Calculated properties

Hf3Mo3C2N4 [P-3m1], at 10 GPa / GGA-PBEsol / cell volume per atom: 10.8 Å3/atom
tetragonal RbScFeN2 [P-4m2, No. 115] / GGA-PBE (remark: not the ground state) / cell volume per atom: 19.4 Å3/atom
hexagonal WSbI [P-6m2, No. 187], at 4.5 GPa / rev-vdW-DF2 / cell volume per atom: 22.6 Å3/atom
trigonal SnPtSe4 [P-3m1, No. 164] / r2SCAN+rVV10 / cell volume per atom: 23.8 Å3/atom